When an H atom (neighbours Ga at 1.54 Å (which has 3 O); nearest O at 2.57 and 2.57 Å) at an O vacancy holding one H (charge -1; as H on metal; the missing O was bonded to 3 Ga; nearest metals Ga at 1.9 Å, Ga at 2.2 Å, Ga at 2.5 Å, Ga at 2.5 Å and Ga at 2.9 Å) in amorphous indium gallium oxide with an atomic In:Ga ratio of 1:2 is calculated with LAK on r2SCAN geometries (remark: such values missed their lab check, which had only other elements; a learned potential made the glass; metals trap two of the electrons, and in HSE06 such forms are almost never as stable as charge +1; includes a lasting rearrangement of the glass), the quadrupolar coupling C_Q(²H) is 0.088 MHz and the electric field gradient asymmetry parameter is 0.06.
We ran LAK on r2SCAN geometries on an H atom (neighbours Ga at 1.55 Å (which has 4 O), Zn at 2.11 Å (4 O); nearest O at 2.31 and 2.49 Å) at interstitial H (charge -1; as H on metal; nearest metals Ga at 1.5 Å, Zn at 2.1 Å, Ga at 2.7 Å, Zn at 2.9 Å and Ga at 3.1 Å) in amorphous gallium zinc oxide with an atomic Ga:Zn ratio of 1:1 (remark: such values missed their lab check, which had only other elements; a learned potential made the glass; usually not the lowest form at this charge) and found that its quadrupolar coupling C_Q(²H) is 0.089 MHz and its electric field gradient asymmetry parameter is 0.05.
When an H atom (of a hydroxyl; nearest O at 0.992 and 1.67 Å; its O has Ga at 1.88 Å (which has 4 O), In at 2.23 Å (6 O)) at interstitial H (charge +1; as a hydroxyl; nearest metals Ga at 2.5 Å, Ga at 2.5 Å, In at 2.8 Å, In at 2.8 Å and Ga at 3.2 Å) in amorphous InGaZnO4 is calculated with LAK on r2SCAN geometries (remark: such values missed their lab check, which had only other elements; a learned potential made the glass; includes a lasting rearrangement of the glass), the quadrupolar coupling C_Q(²H) is 0.206 MHz and the electric field gradient asymmetry parameter is 0.09.
When an H atom (neighbours Ga at 1.65 Å (which has 4 O), Ga at 2.10 Å (4 O); nearest O at 2.48 and 2.55 Å) at an O vacancy holding one H (charge +1; as H on metal; the missing O was bonded to 3 Ga; nearest metals Ga at 1.9 Å, Ga at 2.1 Å, Ga at 2.1 Å, Ga at 3.0 Å and Ga at 3.2 Å) in a-Ga2O3 is calculated with r²SCAN (remark: such values missed their lab check, which had only other elements; a learned potential made the glass), the quadrupolar coupling C_Q(²H) is 0.056 MHz and the electric field gradient asymmetry parameter is 0.34.
We ran r²SCAN on an H atom (neighbours Zn at 1.66 Å (which has 3 O), In at 1.85 Å (5 O); nearest O at 2.36 and 2.42 Å) at an O vacancy with one H 4.4 Å away (charge -1; as H on metal; the missing O was bonded to 2 In and 2 Zn; the metals nearest to the vacant site are In at 1.8 Å, In at 2.0 Å, Zn at 2.2 Å, Zn at 3.2 Å and In at 3.5 Å) in amorphous indium zinc oxide with an atomic In:Zn ratio of 2:1 (remark: such values missed their lab check, which had only other elements; a learned potential made the glass; the structure isn't a minimum in HSE06; it may ionize in a larger cell; metals trap two of the electrons, and in HSE06 such forms are almost never as stable as charge +1) and found that its quadrupolar coupling C_Q(²H) is 0.051 MHz and its electric field gradient asymmetry parameter is 0.89.
We ran LAK on r2SCAN geometries on an H atom (of a hydroxyl; nearest O at 0.970 and 2.08 Å; its O has In at 2.17 Å (which has 6 O), In at 2.18 Å (6 O), Zn at 2.19 Å (4 O)) at an O vacancy holding two H (charge +2; as one H on metal and a hydroxyl; the missing O was bonded to 1 In and 3 Zn; nearest metals Zn at 1.7 Å, In at 1.9 Å, Zn at 2.2 Å, Zn at 2.7 Å and In at 3.3 Å) in amorphous indium zinc oxide with an atomic In:Zn ratio of 1:2 (remark: such values missed their lab check, which had only other elements; a learned potential made the glass) and found that its quadrupolar coupling C_Q(²H) is 0.287 MHz and its electric field gradient asymmetry parameter is 0.04.